| Crystal | Case | Method | Remark | Result |
|---|---|---|---|---|
| Si(111)–OH (one Si–OH bond on each surface Si) | surface O atom (bonded to 2 H and Si; donating an H bond to Br, donating an H bond to O; 0.1 Å below the adsorbate-free surface's top heavy atom) beside reacted HBr (split into Br (with no bond to the surface) and H (on O)), adsorption density 0.87 nm⁻² | PBEsol ΔSCF on r2SCAN+rVV10 geometries | its lab check passed, but had no case like this; an idealized termination; other products may be lower | O 1s core ionization energy (relative to the vacuum level of the surface with no adsorbate, calibrated using one experimental peak) 538.09 eV |
| (010) β-Ga2O3 hydroxylated to 5.8 bridging and 5.8 terminal OH/nm² | surface O atom (bonded to 2 Ga, and to Ti of the adsorbate; 1.6 Å below the adsorbate-free surface's top heavy atom) beside the adsorbed product of the step O-H* + Ti(NMe2)4 → O-Ti(NMe2)3* + HNMe2, adsorption density 0.73 nm⁻² | HSE06 ΔSCF on r2SCAN+rVV10 geometries | its lab check passed, but had no case like this; the product may have lower forms | O 1s core ionization energy (relative to the vacuum level of the surface with no adsorbate, calibrated using one experimental peak) 535.05 eV; ΔEB(O 1s) relative to the substrate line -0.71 eV |
| clean anatase TiO2(101) surface | surface O atom (bonded to 2 Ti, and to Si of the adsorbate; 0.1 Å above the adsorbate-free surface's top heavy atom) beside reacted SiH2Cl2 (split into ClH2Si (on O and Ti) and Cl (on Ti)), adsorption density 0.86 nm⁻² | HSE06 ΔSCF on r2SCAN+rVV10 geometries | its lab check passed, but had no case like this; other products may be lower | O 1s core ionization energy (relative to the vacuum level of the surface with no adsorbate, calibrated using one experimental peak) 536.73 eV; ΔEB(O 1s) relative to the substrate line 1.08 eV |
| fluorinated w-ZnO(10-10), 11.9 F nm⁻² | O atom (bonded to Ru, and to Zn of the surface) of intact adsorbed RuO4, adsorption density 0.75 nm⁻² | r2SCAN ΔSCF on r2SCAN+rVV10 geometries | its lab check passed, but had no case like this; the surface is metastable, as it has a lower form; less sure, as electrons probably drifted into a level that the hole pulls down | O 1s core ionization energy (relative to the vacuum level of the surface with no adsorbate, calibrated using one experimental peak) 538.19 eV; ΔEB(O 1s) relative to the substrate line 1.02 eV; ΔBE_final(O 1s) vs. substrate peak -0.75 eV |
| OH-terminated m-ZrO2(-111) (4.5 bridging OH nm⁻²) | O atom (bonded to C and Si) of intact adsorbed Si(OEt)4, adsorption density 0.75 nm⁻² | r2SCAN ΔSCF on r2SCAN+rVV10 geometries | its lab check passed, but had no case like this; a bond of the surface opens | O 1s core ionization energy (relative to the vacuum level of the surface with no adsorbate, calibrated using one experimental peak) 536.78 eV; ΔEB(O 1s) relative to the substrate line 2.12 eV; initial-state contribution to the O 1s core-level shift relative to the substrate peak 0.62 eV; ΔBE_final(O 1s) vs. substrate peak 1.50 eV |
| Al2O3 (amorphous, 7.2 surface OH per nm²) | O atom (bonded to C and Hf; O-C 1.40 Å, O-Hf 1.93 Å) of intact adsorbed Hf(OiPr)4, adsorption density 0.45 nm⁻² | r2SCAN ΔSCF on r2SCAN+rVV10 geometries | its lab check passed, but had no case like this; one small patch, and a learned potential made the glass; the surface is metastable, as it has a lower form | O 1s core ionization energy (relative to the vacuum level of the surface with no adsorbate, calibrated using one experimental peak) 535.88 eV; ΔEB(O 1s) relative to the substrate line -0.15 eV; initial-state contribution to the O 1s core-level shift relative to the substrate peak -0.05 eV; ΔBE_final(O 1s) vs. substrate peak -0.10 eV |
| amorphous HfO2 between TiN(111) electrodes with 5.2 more O per nm² | O atom (bonded to 2 Hf at 2.06 to 2.33 Å and 3 Ti at 2.22 to 2.36 Å; 1.4 Å outside the electrode's outer plane) in a stack | LAK ΔSCF on r2SCAN geometries | atoms' shifts narrowly missed their lab check; one small model of the interface; the stack has a lower, rebuilt form; the oxide's binding energies are probably too high | O 1s XPS peak position in binding energy (EF = 0, calibrated to one measured peak) 532.01 eV |
| (101) face of alpha-cristobalite SiO2 carrying 4.9 hydroxyls per square nanometre as single silanols | surface O atom (bonded to Si, and to W of the adsorbate; 0.1 Å above the adsorbate-free surface's top heavy atom) beside the adsorbed product of the step O-WF5* + H2O2 → O-WF4(OOH)* + HF (earlier: WF6 binds at O-H and loses F as HF), adsorption density 0.61 nm⁻² | r2SCAN ΔSCF on r2SCAN+rVV10 geometries | its lab check passed, but had no case like this; the product may have lower forms | O 1s core ionization energy (relative to the vacuum level of the surface with no adsorbate, calibrated using one experimental peak) 538.16 eV; ΔEB(O 1s) relative to the substrate line 0.19 eV; initial-state contribution to the O 1s core-level shift relative to the substrate peak 0.95 eV; ΔBE_final(O 1s) vs. substrate peak -0.76 eV |
| bare (10-10) β-Si3N4 | O atom (bonded to H and C, and to Si of the surface) of intact adsorbed MeOH, adsorption density 0.76 nm⁻² | PBEsol ΔSCF on r2SCAN+rVV10 geometries | its lab check passed, but had no case like this | O 1s core ionization energy (relative to the vacuum level of the surface with no adsorbate, calibrated using one experimental peak) 542.18 eV |
| pristine ruthenium (0001) substrate | O atom (bonded to C and Hf, and to Ru of the surface) of intact adsorbed Hf(MeCp)2Me(OMe), adsorption density 0.63 nm⁻² | r2SCAN ΔSCF on r2SCAN+rVV10 geometries | its lab check passed, but had no case like this; partly dissociated, with a bond stretched by over 18%; at best metastable, as a reacted form is lower | O 1s core-level binding energy (CLBE, Fermi-level reference, aligned to one measured peak) 531.74 eV |
| TiN(111)/o-Hf0.5Zr0.5O2/TiN(111) heterostructure with extra O at an areal density of 5.6 nm⁻² | O atom (bonded to 1 Ti at 1.91 Å and 2 Zr at 2.01 to 2.13 Å; 2.5 Å from the defect's centre; 1.9 Å into the orthorhombic Hf0.5Zr0.5O2 from the electrode's outer plane that the polarization points away from) at interstitial O (1.5 Å into the orthorhombic Hf0.5Zr0.5O2 from the electrode's outer plane that the polarization points away from) in a stack | r2SCAN ΔSCF | atoms' shifts narrowly missed their lab check; one small model of the interface; the oxide has a head-to-head domain wall; includes a wider rearrangement of the stack; atoms move off their sites; the oxide's binding energies are probably too high | O 1s XPS peak position in binding energy (EF = 0, calibrated to one measured peak) 530.17 eV |
| clean GaN(10-10) | O atom (bonded to C, and to Ga of the surface) of intact adsorbed hexafluoroacetylacetone (enol), adsorption density 1.01 nm⁻² | HSE06 ΔSCF on r2SCAN+rVV10 geometries | its lab check passed, but had no case like this; at best metastable, as a reacted form is lower | O 1s core ionization energy (relative to the vacuum level of the surface with no adsorbate, calibrated using one experimental peak) 537.12 eV |